Calculations on Zn5Rh5Sr2 (Pmmm) with BEEF-vdW yield a density of states within about 0.4 eV of the Fermi level of 0.617 states/eV per atom.
With HSE, we obtain for magnesium hexafluorostannate (MgSnF6) (R-3) a volume of 14.6 Å³/atom.
Calculations on SnAu9(100) surface (C2/m) (thickness t = 4.7 Å) with HSE (remark: doubtful: it includes the strain energy of another functional's geometry) yield a surface energy of 0.92 J/m2.
With HSE, we obtain for CdMgSeTe(11-20) surface (R3m) (thickness t = 6.6 Å) a calculated smallest direct gap of 2.741 eV.
With HSE, we obtain for a Ni substitutional on Cu in chalcopyrite copper aluminum diselenide (substitution level 1/16) a lattice constant a of 5.645 Å, a lattice constant c of 11.01 Å, a mean distance from the doped site to its 4 nearest neighbours of 2.440 Å and a change in volume per atom of 0.012 %.
Calculations on Ti substituting for Bi (3-fold site) in pilsenite (Bi4Te3) (R-3m) (1 in 16) with GGA-PBEsol (remark: doubtful) yield a substitution energy of 1.15 eV.
Calculations on Mo3Nb2Ti(110) surface (P4/mmm) (thickness t = 6.7 Å) with HSE03 (remark: doubtful: it includes the strain energy of another functional's geometry) yield a surface energy of 2.67 J/m2.
With GGA-PBEsol, we obtain for a neutral Pd vacancy (site 2 of 4) in Pd9MnCa2 (P4/mmm) (periodic cell with 24 atoms) a density of states within about 0.4 eV of the Fermi level of 0.777 states/eV per atom, a spin polarisation near the Fermi level of -0.12 %, a net spin moment of the cell of 9.023 μB and a largest spin moment on one atom of 3.892 μB.
Calculations on Zn2Hg2STe3(010) surface (Cm) (thickness t = 10.8 Å) with GGA-PBEsol yield a calculated band gap of 0.92 eV.
Calculations on the (10-10) surface of TiIrP (P-62m) (21.5 Å film) with GGA-PBEsol yield a work function of 4.06 eV.
Calculations on FeMn2(001) surface (C2/c) (thickness t = 5.9 Å) with vdW-DF-cx (remark: doubtful: it includes the strain energy of another functional's geometry) yield a surface energy of 3.70 J/m2.
With HSE, we obtain for CoLa3(001) surface (Pnma) (thickness t = 16.2 Å) a work function of 2.51 eV.
Calculations on the (010) surface of Na3SbCo2O6 (C2/m) (13.6 Å film) with HSE yield a calculated band gap of 3.05 eV.
Calculations on Ir4Ru(10-11) surface (R-3m) (thickness t = 9.3 Å) with r2SCAN+SOC yield a density of states within about 0.2 eV of the Fermi level of 1.114 states/eV per atom.
Calculations on B substituting for Ge (site 2 of 3) in Ge3Zr2TiO9 (P3) (1 in 9) with DFT-LDA (remark: doubtful: it includes the strain energy of another functional's geometry) yield a substitution energy of 0.82 eV.
Calculations on La2MgSiO6(100) surface (I4/m) (thickness t = 10.7 Å) with r²SCAN yield an electron affinity of 2.13 eV.
With HSE, we obtain for an Ag substitutional on Zn (12-fold site) in Zn6BaSi2 (P4/mmm) (substitution level 1/24) a substitution energy of -0.51 eV.
With GGA-PBEsol, we obtain for PdSbF6(001) surface (Fm-3m) (thickness t = 4.2 Å) a surface energy of 0.09 J/m2.
With HSE, we obtain for Ag2AuPd5 (Pbam) a density of states within about 0.4 eV of the Fermi level of 0.587 states/eV per atom.
Calculations on an As substitutional on Se (site 3 of 3) in CdMg2Se3 (Cc) (5.56% As-doped) with r²SCAN yield a lattice constant a of 7.402 Å, a lattice constant b of 12.62 Å, a lattice constant c of 7.421 Å, a mean distance from the doped site to its 4 nearest neighbours of 2.634 Å and a change in volume per atom of 0.295 %.
With HSE, we obtain for a Ga substitutional on Te in γ-tellurium dioxide (substitution level 1/8) a calculated widest gap near the Fermi level of 1.859 eV, a calculated gap between filled and empty levels of 1.044 eV, a net spin moment of the cell of 1 μB and a largest spin moment on one atom of 0.242 μB. In experiments on undoped TeO2 (amorphous), the optical gap is 3.37 eV.
With HSEsol, we obtain for Al2Ti(10-10) surface (P63/mmc) (thickness t = 4.4 Å) a calculated band gap of 0.00 eV.
Calculations on TaMg2N3(010) surface (C2/m) (thickness t = 9.2 Å) with DFT-LDA yield an electron affinity of 4.09 eV.
With HSEsol, we obtain for a (010) film of Mn2Rh3Ge (about 13 Å thick (on the ordered crystal's own axes), with Fe for the outermost Mn) a work function of 4.76 eV.